{"formula": "amorphous 5:1:6 indium-gallium-zinc oxide", "case": "In atom (bonded to 5 O; 3.74 Å from the defect) at an O vacancy (charge +2; the missing O was bonded to 1 In and 3 Zn; nearest metals Zn at 2.0 Å, In at 2.3 Å, Zn at 2.4 Å, Zn at 2.5 Å and In at 3.6 Å)", "xc": "LAK on r2SCAN geometries", "remark": "such values missed their lab check, which had only other elements; a learned potential made the glass", "quadrupole coupling C_Q of ¹¹⁵In [MHz]": 101}
{"formula": "amorphous 1:3:2 indium-gallium-zinc oxide", "case": "O atom (bonded to 1 In and 2 Ga; 2.64 Å from the defect) at an O vacancy holding one H (charge +1; as H on metal; the missing O was bonded to 1 In, 1 Ga and 2 Zn; nearest metals Ga at 1.8 Å, Zn at 1.9 Å, In at 2.4 Å, Zn at 2.6 Å and Ga at 3.6 Å)", "xc": "HSE06 on r2SCAN geometries", "remark": "such values missed their lab check; a learned potential made the glass", "quadrupole coupling C_Q of ¹⁷O [MHz]": 5.75}
{"formula": "monoclinic zirconia", "sg": "#14", "case": "interstitial Zn atom (Zn_{i})", "xc": "r2SCAN with HSE06 band edges", "remark": "a lower state may be missing; the host's gap may be too narrow", "transition level above valence band (+2/0) [eV]": 4.09, "transition level below conduction band (+2/0) [eV]": 1.12}
{"formula": "amorphous 1:3:6 indium-gallium-zinc oxide", "case": "Zn atom (bonded to 4 O; 3.80 Å from the defect) at interstitial H (charge +1; as a hydroxyl; nearest metals Zn at 2.2 Å, Zn at 2.4 Å, Zn at 2.4 Å, Ga at 2.6 Å and Zn at 2.8 Å)", "xc": "r²SCAN", "remark": "such values missed their lab check; a learned potential made the glass; includes a lasting rearrangement of the glass; the sign means little, as η is near 1", "quadrupole coupling C_Q of ⁶⁷Zn [MHz]": 14.4, "field-gradient asymmetry η": 0.92}
{"formula": "silicon-I", "case": "interstitial Al atom (Al_{i})", "xc": "r²SCAN", "distance from the Al atom to its nearest neighbour, Si (charge +2) [Å]": 2.46}
{"formula": "electron-induced dipolar dissociation of gaseous FeCl2(CO) into Cl⁻ and FeCl(CO)⁺", "xc": "CCSD(T)//ωB97X-D3(BJ)", "remark": "not checked against measurements", "thermochemical threshold energy at 0 K [eV]": 8.22}
{"formula": "FeH2(CO)3 + CO dissociation channel of the isolated FeH2(CO)4 molecule", "xc": "r2SCAN-D4//ωB97X-D3(BJ)", "remark": "not checked against measurements", "bond dissociation energy at 0 K [eV]": 2.17}
{"formula": "HfAl2O5 (amorphous)", "case": "reaction Al-O + NH3 → Al-NH2 + H-O of one molecule with one Al-O bond, product side, one reacting bond of 1.8 Å picked for a low-energy TS, attacked Al centre bearing 4 O, departing O bearing 3 Al at 120° and 131° to the reacting bond", "xc": "r2SCAN+rVV10", "remark": "a learned potential made the glass; other bonds change too", "distance from the attacked Al to the leaving O [Å]": 3.38, "distance from the attacked Al to the molecule's N [Å]": 1.96, "distance from the molecule's N to the transferred H [Å]": 3.53, "distance from the leaving O to the transferred H [Å]": 0.98}